DFT results

PET-OMAD-S (machine-learned potential) predicts that Ga3AlN2As2 (space group #8) (on the lattice of Ga3AlN2P2) has a wavenumber of the lowest-lying optical phonon at the Brillouin zone centre (negative if imaginary) of 44.30 cm^-1.

HSEsol gives VGeP (space group #107) a wavenumber of the lowest-lying optical phonon at the Brillouin zone centre (negative if imaginary) of 199.8 cm^-1.